chalcopyrite magnesium germanium arsenide (001)/monoclinic gallium oxide (100) heterostructure | r2SCAN+rVV10 with HSE06 band edges | valence offset (film less substrate) 2.96 eV | conduction offset (film less substrate) 0.310 eV
tetragonal magnesium fluoride (100)/tetragonal tellurium dioxide (101) heterostructure | r2SCAN+rVV10 with HSE06 band edges | valence offset (film less substrate) -3.93 eV | conduction offset (film less substrate) 1.58 eV
trigonal GST(0001)/trigonal magnesium iodide (0001) heterostructure | r2SCAN+rVV10 with HSE06 band edges | valence offset (film less substrate) 2.24 eV | conduction offset (film less substrate) -1.57 eV
P-3m1 SrZn2As2(0001) on F-43m ZnS(110) | r2SCAN+rVV10 with HSE06 band edges | valence offset (film less substrate) 1.52 eV | conduction offset (film less substrate) -0.792 eV